* gaseous CH2=CF, name: 1-fluorovinyl radical: CCSD(T)//ωB97X-D3(BJ) first adiabatic ionization energy 8.82 eV, adiabatic EA 1.52 eV
* gas-phase reaction AsH2(OSiMe3) → AsH + SiMe3(OH): PBE0-D3(BJ) (remark: not checked against measurements; the products need a change of spin) ΔH‡ (298 K), one step 209.7 kJ/mol, STS − S_reactants at 298 K and 1 bar, single step 0 J/(mol K)
* 4H-silicon carbide, point defect Feᵢ, 4H, q = +2, without phonon-carrier scattering, isotropic average: r2SCAN + T-matrix and Boltzmann transport (remark: this method missed its lab check on dopants that give free carriers; the defect's scattering is probably a little low) lattice thermal conductivity at 300 K for a defect concentration of 1 × 10¹⁷ cm⁻³ 428 W/mK, 300 K lattice thermal conductivity at a defect density of 1E18 cm-3 421 W/mK, lattice thermal conductivity at 300 K for a defect concentration of 1 × 10¹⁹ cm⁻³ 371 W/mK, phononic thermal conductivity at 300 K with 1 × 10²⁰ defects per cubic centimeter 217 W/mK, phonon thermal conductivity at 300 K and a defect density of 1 × 10²¹ cm⁻³ 86.6 W/mK
* gas-phase dissociative electron attachment e⁻ + Hf(iPr)Cl3 → HfCl3 + iPr⁻: ωB97M-V//ωB97X-D3(BJ) (remark: not checked against measurements) reaction threshold energy from thermochemistry at 0 K 3.33 eV
* bare NiAl(110), surface Ni atom (bonded to 6 Al and 4 Ni, and to As of the adsorbate; level with the adsorbate-free surface's top heavy atom) beside intact adsorbed AsH3, coverage 1.08 per nm²: r2SCAN ΔSCF on r2SCAN+rVV10 geometries (remark: its lab check passed, but had no case like this; at best metastable, as a reacted form is lower) Ni 2p3/2 core-level binding energy relative to EF (calibrated against one experimental peak) 852.98 eV, Ni 2p3/2 binding energy shift relative to the substrate peak 0.11 eV, Ni 2p3/2 CLS in the initial-state approximation, relative to the substrate peak 0.22 eV, final-state contribution to the Ni 2p3/2 core-level shift relative to the substrate peak -0.11 eV
* gas-phase dissociation BMe3(NCMe) → BMe2(NCMe) + CH3, NCMe: acetonitrile: CCSD(T)//ωB97X-D3(BJ) (remark: not checked against measurements) bond cleavage energy at 0 K 2.77 eV
* W(110) (clean surface), reaction [C4H7O]* + Mo(NtBu)2(NMe2)2 → NMe2* + [C4H7O]Mo(NtBu)2(NMe2)* (Mo(NtBu)2(NMe2)2 = bis(tert-butylimido)bis(dimethylamido)molybdenum) at a full inhibitor layer of butanal (bound by butanal → C4H7O* + ½ H2; 4.0 per nm²), lateral cell area 1.48 nm², under 10 Pa of gas: transition-state theory on r2SCAN+rVV10 (remark: not checked against measurements; a higher saddle may lie on the way; the top may be a constrained point on the way into the layer; with estimated vibrations) Arrhenius activation energy for reaction from the adsorbed state (250 °C) 3.43 eV, log10(ν / s⁻¹) of the reaction out of the adsorbed state at 250 °C 9.3, log10 of the first-order rate constant for reaction of the adsorbed species, in s⁻¹, at 250 °C -23.8, common logarithm of the rate coefficient for the reverse process (per second) at 250 °C -1.5, log10(r_fwd / s⁻¹) per site at 250 °C, reverse reaction neglected -33.4
* e + SbO₂F → F + SbO₂+ + 2e (dissociative ionization, gas phase): B2GP-PLYP-D3(BJ)//ωB97X-D3(BJ) (remark: not checked against measurements; a ground state's spin is unsure) reaction threshold energy from thermochemistry at 0 K 14.00 eV
* gas-phase ion-pair formation e⁻ + AlMe2(NCO) → AlMe(NCO)⁺ + CH3⁻ + e⁻: r2SCAN-D4//ωB97X-D3(BJ) (remark: not checked against measurements) reaction threshold energy from thermochemistry at 0 K 10.38 eV
* O vacancy with added F near the amorphous SiO₂/amorphous InGaZnO₄ interface (model 2), in the amorphous InGaZnO₄, 2.1 Å away from interface 2: HISS (remark: one site in one model; not checked against measurements) binding energy of F relative to a free F atom (positive if bound), charge state +1 before and after binding 6.63 eV
* rocksalt-phase Al₀.₈₃Sc₀.₁₇N, O on 6.25% of anion sites, compensating cation vacancies on 2.08% of cation sites, cell and ions relaxed to zero stress, single Al₃₉Sc₈N₄₅O₃ SQS cell: r2SCAN+rVV10 effective coordination number (ECN) of Al 5.9, average bond length lav of Al 2.036 angstrom, effective coordination number (ECN) of Sc 5.9, average bond length lav of Sc 2.137 angstrom, effective coordination number (ECN) of N 5.8, average bond length lav of N 2.050 angstrom
* isolated As⁰–Cd⁰ atom pair, lowest unrestricted SCF solution located: scalar-relativistic r2SCAN N↑ − N↓ at 2.4 Å separation 3, N↑ − N↓ at 2.6 Å separation 3